Simulation summary

InGaO3 (R-3), (0001) surface, 9.4 Å film by SevenNet-l3i5 (machine-learned potential) → surface formation energy 1.0 J/m^2
tetragonal Mn-Cu-In-Al compound MnCuInAl (P4mm), (110) facet, thickness t = 8.4 Å by SevenNet-0 (machine-learned potential) → surface formation energy 0.9 J/m^2
Sn2GePb (P3m1), (11-20) surface, 9.2 Å film by DFT (PBE) → surface formation energy 0.3 J/m^2
monoclinic Cd2 I1 P3 (C2/c), (001) facet, thickness t = 11.1 Å by PET-OMAD-S+D3(BJ) (machine-learned potential) → surface formation energy 1.0 J/m^2